1. PtSeTe/PtSSe heterobilayer: r²SCAN+rVV10 with HSE06 band edges conduction band offset ΔE$_c$ (positive if lower in the bottom layer) 0.080 eV
2. WTe2 on MoS2: r²SCAN+rVV10 with HSE06 band edges conduction band offset ΔE$_c$ (positive if lower in the bottom layer) 0.517 eV
3. In2Se3-oct/antimony triiodide heterobilayer: r²SCAN+rVV10 with HSE06 band edges conduction band offset ΔE$_c$ (positive if lower in the bottom layer) -1.302 eV
4. PbFI on MoTe2: r²SCAN+rVV10 with HSE06 band edges conduction band offset ΔE$_c$ (positive if lower in the bottom layer) -0.522 eV